Calculations on CaMo₂S₃ in P-1 with DFT-r2SCAN yield a density of 4.29 g/cm³ and a cohesive energy of 4.93 eV/atom.

Calculations on Os3IrSi4 in R3 with DFT-r2SCAN yield a density of 13.37 g/cm³, an energy above competing phases of 97 meV/atom, a cohesive energy of 6.64 eV/atom and a states at Fermi level of 0.42 per eV per atom.

Calculations on K₃Er₂(PO₄)₃ in C2/c with DFT-r2SCAN yield a density of 4.12 g/cm³ and an energy above competing phases of 28 meV/atom.

Calculations on BeTa₁₂Mo₁₁O₄₈ in Fmm2 with r2SCAN+U yield a density of 7.79 g/cm³ and an energy above competing phases of 60 meV/atom.

With DFT-r2SCAN, we obtain for EuY₇Si₇O₂₄(PO₄) in P1 a density of 4.18 g/cm³, an energy above competing phases of 35 meV/atom and a cohesive energy of 6.74 eV/atom.

Calculations on CaCu₂SiS₄ in I-42m with r2SCAN+rVV10 yield a density of 3.49 g/cm³, an energy above competing phases of 44 meV/atom and a cohesive energy of 4.45 eV/atom.

Calculations on LaCoGe in P4/nmm (no spin) with DFT-r2SCAN yield a density of 7.26 g/cm³, a cohesive energy of 4.71 eV/atom and a states at Fermi level of 0.724 per eV per atom.

Experimentally, In2TiO5 (Pnma) has a density of 6280 kg/m³, or 6.28 g/cm³. With r2SCAN+rVV10, we obtain for indium titanate (In₂TiO₅) in Pnma a density of 6.08 g/cm³, an energy above competing phases of 90 meV/atom and a cohesive energy of 5.43 eV/atom.

Calculations on Lu₃Si₂ in P4/mbm with DFT-r2SCAN yield a density of 8.92 g/cm³, an energy above competing phases of 41 meV/atom, a cohesive energy of 5.20 eV/atom and a states at Fermi level of 0.72 per eV per atom.

With DFT-r2SCAN, we obtain for Rh₄PtCu₄Zn₇Ge₂ in P4/mmm a density of 10.26 g/cm³, an energy above competing phases of 62 meV/atom, a cohesive energy of 3.72 eV/atom and a states at Fermi level of 0.29 per eV per atom.

With DFT-PBEsol, we obtain for CaGaAlSi in P-3m1 a density of 3.22 g/cm³, an energy above competing phases of 26 meV/atom and a states at Fermi level of 0.26 per eV per atom.

Calculations on CsTa₈Si₂Te₈ in P422 with r2SCAN+rVV10 yield a density of 8.51 g/cm³, an energy above competing phases of -26 meV/atom, a cohesive energy of 5.77 eV/atom and a states at Fermi level of 0.13 per eV per atom.